Rb2MgSiS4 [Fddd] by r2SCAN+rVV10 shifted to the HSE06 gap => refractive index at 589 nm (along a) 1.98, refractive index at 589 nm (along b) 1.94, refractive index at 589 nm (along c) 1.92
ordered Sr2NBr0.8Cl0.2 [R-3m, No. 166] by r2SCAN shifted to the HSE06 gap => refractive index at 589 nm (across c) 2.19, refractive index at 589 nm (along c) 2.21
FrTa(PO4)2 [C2/m, No. 12] by r2SCAN shifted to the HSE06 gap => refractive index at 589 nm (along b) 1.69, refractive index at 589 nm (at 32° from c) 1.69, refractive index at 589 nm (at 36° from a) 1.71
potassium thallium uranium iodide KTl2UI6 [R3, No. 146] by r2SCAN+U shifted to the HSE06 gap => refractive index at 589 nm (across c) 2.08, refractive index at 589 nm (along c) 2.05
Sr6N3HCl2 [P-3m1] by r2SCAN shifted to the HSE06 gap => refractive index at 589 nm (across c) 2.21, refractive index at 589 nm (along c) 2.25
C8H20Br4N2Pb [P2_1/c, No. 14] by r2SCAN shifted to the HSE06 gap + spin-orbit coupling => refractive index at 589 nm (nearly perpendicular to the bc plane) 1.90, refractive index at 589 nm (along b) 2.05, refractive index at 589 nm (at 3° from c) 2.05
La2YbS4 [I-42d] by r2SCAN shifted to the HSE06 gap => refractive index at 589 nm (across c) 3.31, refractive index at 589 nm (along c) 3.65
K3LaTb2Se6 [C2/m] by r2SCAN+rVV10 shifted to the HSE06 gap => refractive index at 589 nm (perpendicular to the ab plane) 2.30, refractive index at 589 nm (along b) 2.47, refractive index at 589 nm (along a) 2.47
PbCeTeO6 [P-31c, No. 163] by r2SCAN shifted to the HSE06 gap => refractive index at 589 nm (across c) 2.20, refractive index at 589 nm (along c) 2.03
DyTmH2Cl4 [P-6m2] by r2SCAN+rVV10 shifted to the HSE06 gap => refractive index at 589 nm (across c) 2.04, refractive index at 589 nm (along c) 1.91
cesium lanthanum erbium selenide Cs3LaEr2Se6 [C2/m, No. 12] by r2SCAN+rVV10 shifted to the HSE06 gap => refractive index at 589 nm (perpendicular to the ab plane) 2.34, refractive index at 589 nm (along b) 2.44, refractive index at 589 nm (along a) 2.44
C9H8S3 [P212121] by r2SCAN+rVV10 shifted to the HSE06 gap => refractive index at 589 nm (along a) 2.13, refractive index at 589 nm (along b) 2.18, refractive index at 589 nm (along c) 1.86